DFT results

compound; space group; system; expt.; method; remark; result
Co-Al compound CoAl; -; thin (110)-oriented layer, thickness ~10 Å, Ti replacing the outermost Al atoms; -; PBEsol; -; "average nearest-neighbor distance 2.427 Å; thickness between the outermost atoms 8.267 Å; distance from a substituted site to the nearest host atom in the film 2.460 Å"
diamond-cubic Ge(111); Fd-3m; 6.5 Å thick hydrogen-passivated film; -; r2SCAN; -; electron affinity (EA) 3.80 eV
ordered Mg0.5Zn0.5; -; thin (100)-oriented layer, ~8 Å slab cut parallel to {11-20} of the hexagonal parent structure, with Cd occupying the outermost Mg sites; -; PBE; -; N(E) within ~0.2 eV of E_F 0.402 states/eV per atom
MoSeTe; P-6m2; Nb substituting for Mo (next to 6 Se), 1 in 8; -; r2SCAN+rVV10; doubtful: it includes the strain energy of another functional's geometry; energy of substitution -1.06 eV
Pb6S3Se2Te(100); C2/m; film 19.2 angstroms in thickness; -; PET-MAD-S 1.6 (machine-learned potential); -; surface energy per unit area 0.36 J m-2
AgNiIn; I4mm; (100) surface, 9.4 Å film; -; r2SCAN; -; surface energy per unit area 1.02 J m-2
K3SbS4; I-43m; (001) surface, 19.2 Å film; -; PET-OMAD-S (machine-learned potential); -; surface energy per unit area 0.23 J m-2
magnesium tin oxide (MgSn3O4); Amm2; freestanding sheet, 1-layer; -; PBEsol+D3; doubtful; electron affinity (EA) 2.50 eV
molybdenum nitride (MoN); P6_3/mmc; (10-10) facet, film 4.9 angstroms in thickness; MoN (phase not stated): work function 5.33 eV (capacitor top electrode material); r2SCAN+D3(BJ)-ATM; -; work function Φ 4.48 eV
osbornite (TiN); -; (110) facet, film 4.5 angstroms in thickness; -; PBE; -; N(E) within ~0.2 eV of E_F 0.558 states/eV per atom
orthorhombic PdSe2; -; -; -; LDA; -; N(E) within ~0.4 eV of E_F 0.570 states/eV per atom
GaAlP2; Cm; neutral Al-on-Ga antisite (site 2 of 2), 32-atom cell; -; PBE; -; "average outward relaxation of the first-neighbor shell around the defect -0.006 Å; largest host-atom relaxation distance 0.009 Å"
In2Ga3As5; R3m; (11-20) surface, 6.2 Å film; -; MACE-MPA-0 (machine-learned potential); -; surface energy per unit area 0.49 J m-2
KInTe2; I4/mcm; Pb substituting for In, 1 in 8; -; PET-OMat-S (machine-learned potential); -; energy of substitution 0.73 eV
Fe-Co compound Fe4Co; C2/m; -; -; PBEsol; doubtful; "unit-cell parameter a 8.014 Å; lattice constant b 2.416 Å; c 5.921 Å; calculated density 9.393 g/cm^3; average nearest-neighbor distance 2.404 Å; interaxial angle β in the conventional cell 119.4 degrees"
ordered In0.25Ga0.75Se; Cm; freestanding sheet, 2L; -; HSE06@PBE; doubtful; ionisation energy 6.01 eV
AlIn2P2As(010); Imm2; film 12.4 angstroms in thickness; -; RPBE; doubtful: it includes the strain energy of another functional's geometry; surface energy per unit area 0.49 J m-2
Zn2CdMgGe2O8; Imm2; -; -; PBEsol; -; electron effective mass m* 0.24 mₑ
chalcopyrite InLiSe2(110); -; film 8.4 angstroms in thickness; bulk InLiSe2 (Pna21): band gap 2.86 eV; PBEsol+D3(BJ); -; calculated E_gap 1.87 eV
HfSSe; R3m; freestanding sheet, 2L; -; PBE0@PBE; -; calculated E_gap 2.13 eV
CsAlBr4; Pnma; neutral Br interstitial, 24-atom cell; -; PBE; -; "net spin magnetisation per cell 1 μB; maximum local spin moment 0.390 μB"
Si4CGe3; R3m; indium-on-silicon substitution (In_Si) (next to 4 Ge), 6.25% In doping; -; LDA; -; N(E) within ~0.4 eV of E_F 0.115 states/eV per atom
vanadium tin sulfide (VSn2S6); C2/m; freestanding sheet, 1-layer; -; PBE+D3(BJ); -; "average nearest-neighbor distance 2.467 Å; thickness between the outermost atoms 3.037 Å; unit-cell parameter a 3.518 Å; lattice constant b 18.79 Å"
Hg3SSeTe; P3m1; (11-20) surface, 8.9 Å film; -; PBE; -; ionisation energy 5.29 eV